First-principles data

According to ωB97M(2) with measured sublimation enthalpies and rev-vdW-DF2's formation energy of the solid, the reaction 2 IrCp(CO)2(g) + 11 AlH3(N(CH3)3)(g) → Ir2Al9(s) + 2 AlCp(g) + 11 N(CH3)3(g) + 4 CO(g) + 33/2 H2(g) (remark: the same calculation in ωB97M-V missed its lab check) has an enthalpy change of the reaction at 298 K of 0.48 eV. At the ωB97M(2) with measured sublimation enthalpies and rev-vdW-DF2's formation energy of the solid level, the reaction NbBr5(g) + Si2Cl6(g) + 11/2 H2(g) → NbSi2(s) + 5 HBr(g) + 6 HCl(g) (remark: the same calculation in ωB97M-V missed its lab check) shows an enthalpy change of the reaction at 298 K of 5.39 eV. According to ωB97M(2) with measured sublimation enthalpies and rev-vdW-DF2's formation energy of the solid, the reaction 3 IrCp(CO)2(g) + 5 SiH3CH3(g) → Ir3Si5(s) + 3 CpH(g) + 5/2 C2H4(g) + 6 CO(g) + 17/2 H2(g) (remark: the same calculation in ωB97M-V missed its lab check) has an enthalpy change of the reaction at 298 K of 3.47 eV. According to ωB97M-V with measured sublimation enthalpies, the reaction Ru(Me-amd)2(CO)2(g) + 5 CH3CH2OH(g) → Ru(s) + 5 CH3CHO(g) + 2 CH2CO(g) + 2 N2(g) + 6 CH4(g) (Me-amd: N,N'-dimethylacetamidinate) (remark: this method missed its lab check) has an enthalpy change of the reaction at 298 K of 0.38 eV.